Simulation summary

compound & theory & E_f [eV atom⁻¹] \\
\hline
1T-chromium ditelluride & DFT-r2SCAN & -0.4 \\